Relaxed structures from a DFT study of B at the coincidence interface of Cu(111) with Ta-terminated rock-salt TaN(111)

They can include metastable forms and reference structures, such as a clean host or a free molecule. Learned potentials proposed many of the starting structures, and made any amorphous part.

A periodic cell (BCu90N27Ta36), relaxed in r2SCAN with the first 31 atoms held:
154
Lattice="8.849 2.1896 0 -6.3207 6.5687 0 -0.1344 -0.0832 24.7872" pbc="T T T"
N 7.215 2.768 20.003
N 2.068 4.055 20.027
N 5.17 4.877 20.002
N -0.067 6.263 20.035
N 3.069 7.155 19.972
N 1.239 1.227 20.11
N 4.241 1.917 20.127
N -2.952 5.534 20.111
N -0.879 3.367 20.163
Ta 1.726 5.855 21.244
Ta 2.958 0.715 21.276
Ta 5.993 1.456 21.348
Ta 3.802 3.659 21.331
Ta 0.859 2.966 21.392
Ta -4.254 4.325 21.374
Ta -1.238 5.134 21.383
Ta -6.3 6.526 21.372
Ta -2.135 2.138 21.494
Cu 2.815 2.217 23.488
Cu 1.881 4.418 23.471
Cu -4.516 6.466 23.514
Cu 0.386 6.465 23.469
Cu 2.893 6.743 23.49
Cu -1.986 6.762 23.5
Cu 0.352 1.827 23.629
Cu 7.64 2.165 23.6
Cu 5.226 2.514 23.591
Cu -0.539 4.129 23.614
Cu -2.955 4.54 23.603
Cu 4.375 4.782 23.573
Cu -2.065 2.259 23.967
Cu 3.178 3.775 0.807
Cu -0.669 5.905 0.818
Cu 1.863 5.945 0.8
Cu 3.085 8.169 0.824
Cu 1.886 1.536 0.888
Cu 4.359 1.575 0.886
Cu 0.684 3.685 0.901
Cu -3.17 5.984 0.891
Cu 4.415 6.049 0.882
Cu 0.502 8.102 0.899
Cu -0.667 1.519 1.037
Cu -1.887 3.801 1.041
Cu 5.617 3.779 1.022
Cu 0.61 5.206 2.906
Cu 3.136 5.21 2.896
Cu 1.866 7.393 2.91
Cu 0.629 0.816 2.997
Cu 3.134 0.827 2.996
Cu -0.632 3.019 3.013
Cu 1.901 3.008 2.96
Cu 4.382 3.003 2.992
Cu 6.913 2.994 3.018
Cu -4.457 5.232 2.957
Cu -1.924 5.238 3.003
Cu 5.651 5.229 3.008
Cu -0.678 7.376 2.964
Cu -1.917 2.276 5.036
Cu 0.628 2.273 5.046
Cu 8.202 2.256 5.037
Cu -3.189 4.483 5.046
Cu -0.642 4.481 5.028
Cu 1.882 4.473 4.991
Cu 4.391 4.463 5.02
Cu 0.613 6.648 5.005
Cu 3.133 6.654 4.994
Cu 3.142 2.263 5.071
Cu 5.66 2.251 5.057
Cu -4.446 6.653 5.085
Cu -1.925 6.658 5.084
Cu -0.641 1.518 7.063
Cu -1.906 3.747 7.062
Cu 0.638 3.748 7.064
Cu 3.121 3.715 7.085
Cu 5.651 3.711 7.06
Cu -5.703 5.886 7.139
Cu -0.637 5.936 7.115
Cu 1.879 5.923 7.086
Cu 4.384 5.922 7.058
Cu 0.632 8.071 7.109
Cu 1.881 1.536 7.167
Cu 4.406 1.521 7.186
Cu -3.183 5.917 7.171
Cu -0.598 2.99 9.03
Cu 5.645 5.204 9.028
Cu 6.906 2.966 9.06
Cu 3.133 5.162 9.112
Cu 0.598 0.725 9.172
Cu 4.322 3.028 9.174
Cu -4.393 5.104 9.244
Cu -1.817 5.222 9.178
Cu 0.649 5.199 9.172
Cu 3.119 0.782 9.299
Cu 1.822 2.994 9.25
Cu 1.943 7.313 9.307
Cu -0.608 7.428 9.279
Cu -1.924 2.345 10.86
Cu 0.465 1.909 11.287
Cu 7.759 2.187 11.275
Cu 5.338 2.787 11.327
Cu -0.307 4.207 11.263
Cu -2.681 4.623 11.321
Cu 2.089 4.553 11.334
Cu 4.387 5.208 11.284
Cu -4.528 6.341 11.348
Cu 2.911 2.279 11.357
Cu 0.591 6.523 11.372
Cu -1.827 6.903 11.379
B 2.823 7.071 11.817
Ta -1.969 2.363 13.319
Ta 0.187 0.17 13.488
Ta 3.082 0.873 13.544
Ta 5.958 1.545 13.504
Ta 1.022 3.088 13.514
Ta 3.9 3.705 13.498
Ta -4.124 4.551 13.458
Ta -1.137 5.282 13.511
Ta 1.843 5.96 13.617
N -0.348 1.858 14.744
N 5.679 3.352 14.665
N -2.413 3.991 14.735
N 1.418 7.783 14.681
N 3.627 5.493 14.764
N -4.512 6.189 14.829
N 2.623 2.509 14.931
N 0.406 4.655 14.907
N -1.616 6.898 14.932
Ta 2.245 4.348 15.997
Ta 0.229 6.507 16.038
Ta 4.468 2.166 16.141
Ta 7.25 2.79 16.141
Ta 5.243 4.94 16.146
Ta 2.991 7.14 16.146
Ta 1.215 1.203 16.186
Ta -0.889 3.382 16.187
Ta -2.943 5.564 16.201
N 3.09 0.876 17.177
N 1.004 3.054 17.256
N -1.105 5.271 17.257
N 3.762 3.788 17.428
N 1.722 5.861 17.531
N -0.301 7.983 17.5
N -0.02 -0.027 17.612
N -4.249 4.349 17.567
N -2.106 2.144 17.668
Ta -0.272 1.841 18.711
Ta 2.548 2.364 18.694
Ta 5.386 3.095 18.71
Ta -2.379 4.004 18.698
Ta 0.342 4.538 18.706
Ta -4.464 6.226 18.666
Ta -1.766 6.799 18.7
Ta 3.378 5.322 18.879
Ta 1.256 7.529 18.906

A periodic cell (BCu90N27Ta36), relaxed in r2SCAN with the first 31 atoms held:
154
Lattice="8.849 2.1896 0 -6.3207 6.5687 0 -0.1344 -0.0832 24.7872" pbc="T T T"
N 7.215 2.768 20.003
N 2.068 4.055 20.027
N 5.17 4.877 20.002
N -0.067 6.263 20.035
N 3.069 7.155 19.972
N 1.239 1.227 20.11
N 4.241 1.917 20.127
N -2.952 5.534 20.111
N -0.879 3.367 20.163
Ta 1.726 5.855 21.244
Ta 2.958 0.715 21.276
Ta 5.993 1.456 21.348
Ta 3.802 3.659 21.331
Ta 0.859 2.966 21.392
Ta -4.254 4.325 21.374
Ta -1.238 5.134 21.383
Ta -6.3 6.526 21.372
Ta -2.135 2.138 21.494
Cu 2.815 2.217 23.488
Cu 1.881 4.418 23.471
Cu -4.516 6.466 23.514
Cu 0.386 6.465 23.469
Cu 2.893 6.743 23.49
Cu -1.986 6.762 23.5
Cu 0.352 1.827 23.629
Cu 7.64 2.165 23.6
Cu 5.226 2.514 23.591
Cu -0.539 4.129 23.614
Cu -2.955 4.54 23.603
Cu 4.375 4.782 23.573
Cu -2.065 2.259 23.967
Cu 3.156 3.792 0.822
Cu -0.686 5.922 0.83
Cu -5.78 5.999 0.833
Cu 1.843 5.963 0.813
Cu 1.868 1.558 0.902
Cu 4.342 1.592 0.89
Cu 0.661 3.708 0.923
Cu -3.188 5.999 0.901
Cu 4.394 6.062 0.892
Cu 0.486 8.123 0.907
Cu 5.598 3.797 1.032
Cu -0.682 1.542 1.053
Cu -1.908 3.813 1.052
Cu 0.577 5.238 2.937
Cu 3.103 5.239 2.924
Cu 1.838 7.426 2.929
Cu 0.601 0.85 3.021
Cu 3.107 0.859 3.01
Cu 1.866 3.04 2.99
Cu 4.35 3.035 3.01
Cu 6.886 3.028 3.038
Cu -0.665 3.051 3.043
Cu -4.486 5.258 2.973
Cu -1.954 5.264 3.022
Cu 5.619 5.255 3.033
Cu -0.705 7.411 2.979
Cu 1.83 4.511 5.035
Cu 0.576 6.698 5.032
Cu 3.097 6.691 5.027
Cu -1.957 2.316 5.078
Cu 0.583 2.318 5.09
Cu 3.098 2.312 5.1
Cu 5.62 2.304 5.078
Cu 8.167 2.303 5.065
Cu -3.229 4.518 5.079
Cu -0.688 4.521 5.072
Cu 4.344 4.505 5.059
Cu -4.479 6.696 5.096
Cu -1.96 6.702 5.099
Cu -0.688 1.571 7.126
Cu -1.959 3.79 7.122
Cu 3.054 3.782 7.144
Cu 5.599 3.774 7.111
Cu -5.74 5.932 7.143
Cu -0.673 5.996 7.139
Cu 1.831 5.968 7.119
Cu 4.352 5.957 7.136
Cu 0.577 8.157 7.138
Cu 1.831 1.585 7.189
Cu 4.359 1.587 7.187
Cu 0.556 3.784 7.151
Cu -3.226 5.966 7.182
Cu 0.569 0.738 9.206
Cu -0.731 3 9.198
Cu 4.241 3.097 9.201
Cu 6.837 3.075 9.172
Cu 0.597 5.239 9.229
Cu 5.652 5.238 9.175
Cu -1.863 5.302 9.188
Cu 3.083 5.264 9.231
Cu 1.81 7.408 9.23
Cu 3.094 0.855 9.275
Cu 1.735 3.029 9.29
Cu -4.434 5.17 9.283
Cu -0.676 7.5 9.285
B -2.009 2.271 10.812
Cu 0.335 1.923 11.292
Cu 7.686 2.236 11.311
Cu 5.351 2.671 11.302
Cu -0.34 4.208 11.31
Cu -2.714 4.467 11.27
Cu 4.502 4.918 11.331
Cu 2.9 2.293 11.371
Cu 2.054 4.521 11.396
Cu -4.381 6.537 11.359
Cu 0.488 6.537 11.397
Cu -1.884 6.816 11.372
Cu 2.974 6.86 11.395
Ta -1.953 2.325 13.072
Ta 0.22 0.154 13.476
Ta 5.991 1.524 13.543
Ta 1.021 3.054 13.528
Ta 3.907 3.697 13.544
Ta -4.073 4.554 13.469
Ta -1.147 5.261 13.528
Ta 3.107 0.869 13.56
Ta 1.815 5.941 13.662
N 5.731 3.376 14.607
N -0.362 1.837 14.694
N -2.386 3.928 14.692
N 3.645 5.488 14.725
N 1.45 7.795 14.703
N -4.488 6.194 14.814
N 2.616 2.482 14.941
N 0.41 4.62 14.896
N -1.618 6.884 14.941
Ta 2.26 4.327 15.98
Ta 0.217 6.477 15.99
Ta 4.469 2.166 16.132
Ta 7.25 2.817 16.108
Ta 5.235 4.926 16.108
Ta 3.051 7.142 16.127
Ta 1.234 1.208 16.172
Ta -0.875 3.359 16.165
Ta -2.937 5.545 16.176
N 3.102 0.859 17.173
N 1.018 3.051 17.258
N -1.103 5.262 17.25
N 3.764 3.783 17.434
N 1.736 5.871 17.493
N -0.282 7.976 17.46
N -0.023 -0.036 17.587
N -4.233 4.338 17.578
N -2.111 2.157 17.654
Ta -0.27 1.833 18.708
Ta 2.551 2.354 18.694
Ta 5.4 3.083 18.704
Ta -2.371 4.013 18.705
Ta 0.346 4.534 18.69
Ta -4.464 6.226 18.663
Ta -1.753 6.801 18.697
Ta 3.381 5.319 18.881
Ta 1.249 7.53 18.895

A slab (BCu91N27Ta36), relaxed in r2SCAN with the first 31 atoms held:
155
Lattice="8.849 2.1896 0 -6.3207 6.5687 0 0 0 35.55" pbc="T T F"
N 3.069 7.155 13.028
N 7.215 2.768 13.059
N 2.068 4.055 13.083
N 5.17 4.877 13.058
N -0.067 6.263 13.091
N 1.239 1.227 13.166
N 4.241 1.917 13.184
N -0.879 3.367 13.219
N -2.952 5.534 13.167
Ta 1.726 5.855 14.301
Ta -3.363 7.284 14.332
Ta 0.859 2.966 14.448
Ta 3.802 3.659 14.387
Ta -1.238 5.134 14.439
Ta 4.595 6.515 14.43
Ta -0.328 8.025 14.405
Ta 2.549 8.716 14.428
Ta 6.714 4.328 14.551
Cu 2.815 2.217 16.544
Cu 1.881 4.418 16.527
Cu 0.386 6.465 16.525
Cu 2.893 6.743 16.546
Cu 5.226 2.514 16.648
Cu 4.375 4.782 16.629
Cu -4.516 6.466 16.57
Cu -1.986 6.762 16.557
Cu 0.352 1.827 16.685
Cu 7.64 2.165 16.657
Cu -0.539 4.129 16.67
Cu -2.955 4.54 16.66
Cu -2.065 2.259 17.023
B 7.384 2.861 5.138
Ta 0.252 0.203 6.401
Ta 6.144 1.675 6.435
Ta -1.874 2.416 6.383
Ta -3.966 4.598 6.526
Ta 3.179 0.911 6.631
Ta 1.074 3.121 6.636
Ta -1.052 5.307 6.629
Ta 3.96 3.827 6.756
Ta 1.887 5.984 6.783
N 5.808 3.373 7.659
N 1.49 7.842 7.682
N -0.277 1.824 7.835
N -2.365 4.042 7.875
N 3.707 5.622 7.867
N -4.454 6.215 7.875
N 2.547 2.428 8.014
N 0.423 4.605 8.027
N -1.635 6.833 8.039
Ta 2.307 4.311 9.035
Ta 4.447 2.186 9.072
Ta 7.262 2.76 9.124
Ta 0.269 6.51 9.066
Ta 5.226 4.889 9.201
Ta 3.009 7.166 9.198
Ta 1.285 1.184 9.29
Ta -0.853 3.401 9.306
Ta -2.926 5.593 9.306
N 3.164 0.906 10.277
N 1.04 3.058 10.331
N -1.072 5.295 10.347
N 3.808 3.721 10.533
N -0.351 8.031 10.498
N 1.754 5.841 10.558
N 4.601 6.503 10.624
N 6.744 4.309 10.688
N 2.487 8.743 10.676
Ta -2.373 3.991 11.745
Ta -4.481 6.211 11.716
Ta -0.28 1.839 11.764
Ta 2.533 2.347 11.767
Ta 0.363 4.534 11.776
Ta -1.75 6.793 11.779
Ta 5.458 3.085 11.85
Ta 3.379 5.334 11.939
Ta 1.238 7.537 11.908
Cu 1.717 5.873 18.648
Cu 1.74 1.467 18.729
Cu 4.214 1.505 18.72
Cu 3.03 3.705 18.653
Cu -0.815 5.832 18.662
Cu -3.316 5.91 18.73
Cu 4.267 5.973 18.726
Cu 0.358 8.031 18.739
Cu 2.94 8.098 18.666
Cu 0.534 3.618 18.751
Cu -0.81 1.451 18.88
Cu -2.035 3.727 18.882
Cu 5.47 3.708 18.862
Cu 2.98 5.144 20.749
Cu 0.476 0.754 20.834
Cu 2.983 0.765 20.819
Cu 1.741 2.947 20.801
Cu 4.226 2.943 20.827
Cu 0.454 5.144 20.759
Cu -4.608 5.162 20.791
Cu -2.075 5.171 20.84
Cu -0.827 7.318 20.797
Cu 1.716 7.33 20.755
Cu 6.763 2.935 20.858
Cu -0.79 2.955 20.862
Cu 5.498 5.16 20.855
Cu 1.713 4.41 22.846
Cu 0.453 6.598 22.846
Cu 2.978 6.592 22.841
Cu -2.078 2.216 22.899
Cu 0.458 2.214 22.89
Cu 2.975 2.214 22.89
Cu 5.5 2.212 22.887
Cu 8.042 2.207 22.876
Cu -3.344 4.414 22.887
Cu -0.809 4.417 22.882
Cu 4.232 4.406 22.875
Cu -4.6 6.591 22.888
Cu -2.078 6.604 22.893
Cu -0.815 1.482 24.946
Cu -2.079 3.68 24.947
Cu 0.449 3.678 24.935
Cu 2.97 3.679 24.936
Cu 5.499 3.678 24.945
Cu -0.812 5.872 24.938
Cu 1.712 5.867 24.918
Cu 4.237 5.867 24.933
Cu 2.977 8.049 24.936
Cu 0.447 8.055 24.934
Cu 1.712 1.484 24.952
Cu 4.238 1.49 24.954
Cu -3.342 5.867 24.953
Cu 0.445 0.745 27
Cu 2.973 0.75 27.009
Cu -0.818 2.939 26.997
Cu 1.707 2.939 26.999
Cu 4.233 2.942 27.001
Cu 6.763 2.94 26.997
Cu -4.612 5.128 27
Cu -2.079 5.131 27.002
Cu 0.447 5.13 26.991
Cu 2.971 5.131 26.991
Cu 5.5 5.131 26.997
Cu -0.818 7.32 27
Cu 1.708 7.317 26.991
Cu -2.084 2.208 29.038
Cu 0.444 2.206 29.04
Cu 2.971 2.208 29.044
Cu 5.5 2.209 29.04
Cu 8.028 2.206 29.037
Cu -3.347 4.398 29.041
Cu -0.817 4.397 29.039
Cu 1.708 4.397 29.036
Cu 4.236 4.399 29.039
Cu -4.612 6.585 29.045
Cu -2.082 6.587 29.044
Cu 0.446 6.586 29.037
Cu 2.972 6.586 29.036

A slab (BCu91N27Ta36), relaxed in r2SCAN with the first 31 atoms held:
155
Lattice="8.849 2.1896 0 -6.3207 6.5687 0 0 0 35.55" pbc="T T F"
N 3.069 7.155 13.028
N 7.215 2.768 13.059
N 2.068 4.055 13.083
N 5.17 4.877 13.058
N -0.067 6.263 13.091
N 1.239 1.227 13.166
N 4.241 1.917 13.184
N -0.879 3.367 13.219
N -2.952 5.534 13.167
Ta 1.726 5.855 14.301
Ta -3.363 7.284 14.332
Ta 0.859 2.966 14.448
Ta 3.802 3.659 14.387
Ta -1.238 5.134 14.439
Ta 4.595 6.515 14.43
Ta -0.328 8.025 14.405
Ta 2.549 8.716 14.428
Ta 6.714 4.328 14.551
Cu 2.815 2.217 16.544
Cu 1.881 4.418 16.527
Cu 0.386 6.465 16.525
Cu 2.893 6.743 16.546
Cu 5.226 2.514 16.648
Cu 4.375 4.782 16.629
Cu -4.516 6.466 16.57
Cu -1.986 6.762 16.557
Cu 0.352 1.827 16.685
Cu 7.64 2.165 16.657
Cu -0.539 4.129 16.67
Cu -2.955 4.54 16.66
Cu -2.065 2.259 17.023
B -0.741 3.495 5.17
Ta -1.998 2.284 6.441
Ta 0.953 3.047 6.476
Ta -1.123 5.202 6.479
Ta 0.135 0.043 6.637
Ta 3.095 0.857 6.607
Ta 5.96 1.527 6.584
Ta 3.876 3.701 6.588
Ta -4.155 4.497 6.632
Ta 1.796 5.932 6.814
N -0.337 1.819 7.792
N 5.589 3.256 7.795
N -2.402 3.963 7.8
N 0.342 4.535 7.922
N 3.689 5.387 7.902
N -4.48 6.208 7.893
N 1.321 7.839 7.89
N 2.638 2.463 7.964
N -1.635 6.905 7.965
Ta 2.199 4.304 8.995
Ta 0.19 6.398 8.999
Ta 3.026 7.115 9.116
Ta 1.208 1.215 9.236
Ta -0.895 3.341 9.236
Ta 4.433 2.139 9.275
Ta 7.228 2.853 9.256
Ta 5.26 4.9 9.258
Ta -2.932 5.535 9.254
N 3.064 0.836 10.239
N 1.009 3.049 10.326
N -1.103 5.247 10.326
N 3.735 3.795 10.483
N 1.742 5.877 10.51
N -0.266 7.947 10.497
N 4.591 6.549 10.6
N 2.525 8.697 10.608
N 6.742 4.351 10.804
Ta -4.459 6.229 11.732
Ta -0.263 1.832 11.768
Ta 2.559 2.355 11.753
Ta 5.391 3.072 11.754
Ta -2.375 4.02 11.765
Ta 0.36 4.542 11.757
Ta -1.751 6.811 11.752
Ta 3.383 5.323 11.933
Ta 1.247 7.535 11.945
Cu 1.718 5.874 18.647
Cu 1.741 1.468 18.728
Cu 4.214 1.506 18.72
Cu 3.031 3.705 18.651
Cu -0.813 5.834 18.662
Cu -3.314 5.912 18.729
Cu 4.268 5.974 18.725
Cu 0.358 8.032 18.739
Cu 2.941 8.099 18.665
Cu 0.535 3.619 18.751
Cu -0.81 1.45 18.879
Cu -2.033 3.727 18.881
Cu 5.47 3.708 18.862
Cu 2.981 5.145 20.748
Cu 0.477 0.755 20.833
Cu 2.985 0.766 20.819
Cu 1.742 2.948 20.801
Cu 4.227 2.944 20.827
Cu 0.455 5.145 20.759
Cu -4.607 5.163 20.79
Cu -2.074 5.172 20.839
Cu -0.826 7.32 20.797
Cu 1.717 7.332 20.755
Cu 6.764 2.937 20.858
Cu -0.789 2.956 20.861
Cu 5.5 5.161 20.854
Cu 1.714 4.412 22.845
Cu 0.455 6.6 22.846
Cu 2.98 6.594 22.84
Cu -2.076 2.219 22.899
Cu 0.46 2.216 22.889
Cu 2.976 2.216 22.89
Cu 5.501 2.214 22.886
Cu 8.044 2.209 22.875
Cu -3.342 4.416 22.887
Cu -0.808 4.418 22.881
Cu 4.234 4.408 22.874
Cu -4.599 6.593 22.887
Cu -2.076 6.606 22.893
Cu -0.813 1.485 24.945
Cu -2.077 3.683 24.946
Cu 0.451 3.681 24.934
Cu 2.972 3.682 24.936
Cu 5.501 3.68 24.944
Cu -0.81 5.874 24.937
Cu 1.714 5.87 24.918
Cu 4.239 5.87 24.933
Cu 0.449 8.058 24.933
Cu 2.979 8.052 24.935
Cu 1.713 1.487 24.951
Cu 4.24 1.493 24.954
Cu -3.34 5.87 24.952
Cu 0.448 0.748 27
Cu 2.975 0.753 27.008
Cu -0.816 2.942 26.996
Cu 1.709 2.943 26.998
Cu 4.235 2.945 27.001
Cu 6.765 2.943 26.996
Cu -4.609 5.131 26.999
Cu -2.077 5.135 27.001
Cu 0.449 5.133 26.99
Cu 2.973 5.134 26.99
Cu 5.502 5.135 26.997
Cu -0.815 7.323 26.999
Cu 1.71 7.321 26.99
Cu -2.082 2.211 29.037
Cu 0.446 2.209 29.039
Cu 2.974 2.211 29.044
Cu 5.503 2.212 29.039
Cu 8.031 2.209 29.037
Cu -3.344 4.401 29.04
Cu -0.815 4.4 29.038
Cu 1.711 4.401 29.036
Cu 4.238 4.402 29.038
Cu -4.61 6.588 29.044
Cu -2.079 6.591 29.044
Cu 0.448 6.589 29.036
Cu 2.974 6.589 29.036

A slab (BCu91N27Ta36), relaxed in r2SCAN with the first 31 atoms held:
155
Lattice="8.849 2.1896 0 -6.3207 6.5687 0 0 0 35.55" pbc="T T F"
N 3.069 7.155 13.028
N 7.215 2.768 13.059
N 2.068 4.055 13.083
N 5.17 4.877 13.058
N -0.067 6.263 13.091
N 1.239 1.227 13.166
N 4.241 1.917 13.184
N -0.879 3.367 13.219
N -2.952 5.534 13.167
Ta 1.726 5.855 14.301
Ta -3.363 7.284 14.332
Ta 0.859 2.966 14.448
Ta 3.802 3.659 14.387
Ta -1.238 5.134 14.439
Ta 4.595 6.515 14.43
Ta -0.328 8.025 14.405
Ta 2.549 8.716 14.428
Ta 6.714 4.328 14.551
Cu 2.815 2.217 16.544
Cu 1.881 4.418 16.527
Cu 0.386 6.465 16.525
Cu 2.893 6.743 16.546
Cu 5.226 2.514 16.648
Cu 4.375 4.782 16.629
Cu -4.516 6.466 16.57
Cu -1.986 6.762 16.557
Cu 0.352 1.827 16.685
Cu 7.64 2.165 16.657
Cu -0.539 4.129 16.67
Cu -2.955 4.54 16.66
Cu -2.065 2.259 17.023
B 1.463 1.372 5.164
Ta 0.163 0.145 6.431
Ta 3.121 0.89 6.518
Ta -2.008 2.334 6.515
Ta 1.01 3.051 6.499
Ta -4.064 4.481 6.541
Ta 6.022 1.571 6.625
Ta 3.916 3.781 6.635
Ta -1.114 5.268 6.61
Ta 1.833 5.979 6.76
N -0.297 1.813 7.779
N 5.655 3.325 7.786
N -2.4 3.99 7.835
N -4.503 6.229 7.773
N 1.441 7.841 7.825
N 2.584 2.476 7.946
N 3.684 5.514 7.872
N 0.363 4.554 7.957
N -1.618 6.876 7.981
Ta 2.232 4.338 8.992
Ta 0.226 6.434 9.004
Ta 1.222 1.181 9.184
Ta 4.442 2.149 9.233
Ta 7.275 2.836 9.232
Ta 5.275 4.937 9.238
Ta -2.98 5.574 9.222
Ta 3.075 7.182 9.196
Ta -0.865 3.356 9.271
N 3.072 0.866 10.23
N 1.035 3.04 10.303
N -1.119 5.269 10.296
N 3.748 3.802 10.455
N 1.742 5.881 10.526
N -0.264 7.965 10.489
N 4.625 6.531 10.651
N 2.515 8.731 10.669
N 6.733 4.341 10.776
Ta 2.561 2.374 11.747
Ta 5.381 3.081 11.747
Ta 0.351 4.539 11.748
Ta -4.449 6.234 11.728
Ta -1.745 6.811 11.744
Ta -0.267 1.854 11.771
Ta -2.358 4.016 11.768
Ta 3.376 5.317 11.92
Ta 1.244 7.536 11.952
Cu 1.716 5.872 18.647
Cu 1.739 1.467 18.728
Cu 4.213 1.504 18.72
Cu 3.029 3.703 18.651
Cu -0.815 5.832 18.662
Cu -3.316 5.909 18.729
Cu 4.266 5.972 18.726
Cu 0.357 8.03 18.738
Cu 2.939 8.097 18.665
Cu 0.533 3.617 18.751
Cu -0.811 1.448 18.879
Cu -2.035 3.726 18.882
Cu 5.468 3.707 18.862
Cu 2.978 5.141 20.748
Cu 0.474 0.752 20.833
Cu 2.982 0.763 20.818
Cu 1.739 2.945 20.801
Cu 4.224 2.941 20.826
Cu 0.452 5.142 20.76
Cu -4.609 5.16 20.791
Cu -2.077 5.169 20.84
Cu -0.829 7.317 20.797
Cu 1.714 7.328 20.754
Cu 6.761 2.934 20.857
Cu -0.792 2.953 20.861
Cu 5.497 5.158 20.854
Cu 1.71 4.407 22.845
Cu 0.451 6.595 22.846
Cu 2.976 6.589 22.84
Cu -2.08 2.214 22.899
Cu 0.456 2.211 22.889
Cu 2.973 2.212 22.889
Cu 5.497 2.21 22.886
Cu 8.04 2.205 22.875
Cu -3.346 4.412 22.887
Cu -0.812 4.414 22.881
Cu 4.23 4.404 22.874
Cu -4.603 6.589 22.887
Cu -2.08 6.602 22.893
Cu -0.818 1.48 24.945
Cu -2.082 3.677 24.946
Cu 0.447 3.675 24.934
Cu 2.967 3.676 24.935
Cu 5.496 3.675 24.944
Cu -0.815 5.868 24.937
Cu 1.709 5.864 24.918
Cu 4.235 5.864 24.932
Cu 2.975 8.046 24.935
Cu 0.445 8.052 24.933
Cu 1.709 1.481 24.951
Cu 4.236 1.487 24.953
Cu -3.345 5.864 24.952
Cu 0.443 0.742 27
Cu 2.97 0.746 27.008
Cu -0.821 2.936 26.996
Cu 1.704 2.936 26.998
Cu 4.23 2.939 27.001
Cu 6.76 2.936 26.996
Cu -4.614 5.124 26.999
Cu -2.082 5.128 27.001
Cu 0.444 5.127 26.99
Cu 2.968 5.127 26.99
Cu 5.497 5.128 26.997
Cu -0.821 7.317 26.999
Cu 1.705 7.314 26.99
Cu -2.087 2.204 29.037
Cu 0.441 2.202 29.039
Cu 2.969 2.204 29.044
Cu 5.497 2.205 29.039
Cu 8.025 2.202 29.037
Cu -3.349 4.394 29.04
Cu -0.82 4.393 29.038
Cu 1.705 4.394 29.035
Cu 4.233 4.395 29.038
Cu -4.615 6.581 29.044
Cu -2.085 6.584 29.044
Cu 0.443 6.582 29.036
Cu 2.969 6.582 29.035
